AlN (wurtzite), Be content 12.5% and Si content 12.5% of cation sites, unstressed, disorder represented by a single Al36Be6Si6N48 quasirandom cell; r2SCAN+rVV10; c-axis longitudinal speed of sound under open-circuit conditions: 11.01 km s⁻¹
wurtzite Zn0.67Mg0.33O:Ce with 2.08% cation-site substitution and 2.08% of cation sites vacant for charge compensation, unstressed, disorder represented by a single Zn30Mg16CeO48 quasirandom cell; r2SCAN (remark: not checked against measurements); c-axis longitudinal speed of sound under open-circuit conditions: 6.70 km s⁻¹
wurtzite Ga0.75Sc0.25N alloyed with B at 16.7% of the cation sites, unstressed, disorder represented by a single Ga28Sc12B8N48 quasirandom cell; r2SCAN+rVV10 (remark: not checked against measurements); c-axis longitudinal speed of sound under open-circuit conditions: 7.53 km s⁻¹
wurtzite AlN with Lu on 16.7% of the cation sites, stress-free, one quasi-random Al40Lu8N48 cell; PBEsol; c-axis longitudinal speed of sound under open-circuit conditions: 7.92 km s⁻¹
wurtzite GaN alloyed with B at 20.8% of the cation sites, unstressed, disorder represented by a single Ga38B10N48 quasirandom cell; PBEsol (remark: not checked against measurements); c-axis longitudinal speed of sound under open-circuit conditions: 8.07 km s⁻¹
wurtzite ZnO alloyed with Mg at 50% of the cation sites, (0001) film, +3% epitaxial strain, one Zn24Mg24O48 SQS supercell; r2SCAN (remark: not checked against measurements); c-axis longitudinal speed of sound under open-circuit conditions: 6.20 km s⁻¹
wurtzite GaN alloyed with Sc at 16.7% of the cation sites, (0001) film, +1% epitaxial strain, one Ga40Sc8N48 SQS supercell; r2SCAN (remark: not checked against measurements); c-axis longitudinal speed of sound under open-circuit conditions: 7.44 km s⁻¹
wurtzite Al0.67Sc0.33N alloyed with La at 16.7% of the cation sites, (0001) film, 0% epitaxial strain, one Al24Sc16La8N48 SQS supercell; r2SCAN+rVV10 (remark: not checked against measurements); c-axis longitudinal speed of sound under open-circuit conditions: 7.38 km s⁻¹
wurtzite Al0.83Sc0.17N with Gd on 16.7% of the cation sites, stress-free, one quasi-random Al32Sc8Gd8N48 cell; r2SCAN; c-axis longitudinal speed of sound under open-circuit conditions: 7.74 km s⁻¹
GaN (wurtzite), Zn content 8.33% and Sn content 8.33% of cation sites, unstressed, disorder represented by a single Ga40Zn4Sn4N48 quasirandom cell; LDA (remark: not checked against measurements); c-axis longitudinal speed of sound under open-circuit conditions: 7.73 km s⁻¹
wurtzite Al0.75Sc0.25N with B on 2.08% of the cation sites, stress-free, one quasi-random Al35Sc12BN48 cell; PBEsol; c-axis longitudinal speed of sound under open-circuit conditions: 9.02 km s⁻¹
wurtzite ZnO alloyed with Be at 33.3% of the cation sites, unstressed, disorder represented by a single Zn32Be16O48 quasirandom cell; r2SCAN+rVV10 (remark: not checked against measurements); c-axis longitudinal speed of sound under open-circuit conditions: 7.20 km s⁻¹